Al₂Cu (space group I4/mcm), vacancy-mediated Cr diffusion, substitutional on the Al site, paired with V_Al by optB86b-vdW on r2SCAN geometries (remark: not checked against measurements; an upper bound; activation energies built on it missed their lab check) -> migration barrier (within the (110) plane) 0.94 eV, upper bound on the migration barrier (in all three dimensions) 1.59 eV, top of the highest hop in which the guest moves (above the lowest guest-vacancy pair) 0.90 eV
a-In–Ga–Zn–O with cation ratio In:Ga:Zn = 2:1:1, Zn atom (neighbours O at 1.87, 1.88 and 1.99 Å; nearest metal Ga at 2.98 Å; 1.96 Å from the defect) at an O vacancy (charge +1; the missing O was bonded to 1 Ga and 2 Zn; nearest metals Ga at 1.8 Å, Zn at 2.0 Å, Zn at 2.8 Å, Zn at 3.0 Å and Zn at 3.3 Å) by LAK on r2SCAN geometries (remark: not checked against measurements; a learned potential made the glass; the isotropic part lacks core polarization; this form is never the stable one in HSE06) -> isotropic ⁶⁷Zn hyperfine coupling 10.0 MHz, principal ⁶⁷Zn hyperfine value (smallest in size) 0.3 MHz, principal ⁶⁷Zn hyperfine value (middle in size) 7.3 MHz, principal ⁶⁷Zn hyperfine value (largest in size) 22.5 MHz
a-In–Ga–Zn–O with cation ratio In:Ga:Zn = 1:1:2, In atom (with a share of the trapped electrons; neighbours O at 2.20, 2.24, 2.27 and 2.33 Å; nearest metal Zn at 2.77 Å; 1.72 Å from the defect) at an O vacancy (charge 0; the missing O was bonded to 2 In and 2 Zn; nearest metals Zn at 1.7 Å, In at 1.7 Å, In at 2.3 Å, Zn at 3.0 Å and Ga at 3.5 Å) by LAK on r2SCAN geometries (remark: such values missed their lab check, which had only other elements; a learned potential made the glass; the structure isn't a minimum in HSE06; the sign means little, as η is near 1) -> quadrupole coupling C_Q of ¹¹⁵In 204 MHz, field-gradient asymmetry η 0.92
an isolated pair of neutral K and Ba atoms, lowest electronic state found, relative to the separate atoms by scalar-relativistic Hartree-Fock (remark: not checked against measurements) -> interaction energy (1.2 Å apart) 100.4 eV, interaction energy (1.3 Å apart) 73.13 eV, interaction energy (1.4 Å apart) 54.00 eV, interaction energy (1.5 Å apart) 40.18 eV, interaction energy (1.6 Å apart) 30.19 eV, interaction energy (1.8 Å apart) 17.50 eV